DFT results

## LiC (Immm, #71)
HSE06@PBE results
calculated electronic band gap: 4.57 eV

## ordered In$_2$S$_{2.5}$Se$_{0.5}$ (C2, #5), neutral Se$_{S}$ defect (site 3 of 3), 40-atom supercell, elemental reference states
r2SCAN+D3(BJ)-ATM results
E$_{form}$: 0.35 eV

## CoPtSi$_2$ (Pmn2$_1$, #31), neutral H$_{i}$ defect, 32-atom supercell
DFT (PBEsol) results
density of states within about 0.4 eV of the Fermi energy: 0.242 states/eV per atom

## LiNbO3-type zinc metatitanate (R3c, #161), Al$_{Zn}$ defect, 1 of 8 replaced
DFT (PBEsol) results
a: 5.056 angstrom
unit cell dimension c: 13.73 angstrom
avg. dopant–NN distance (6 neighbors): 1.930 angstrom
relative variation of the volume per atom: -0.854 %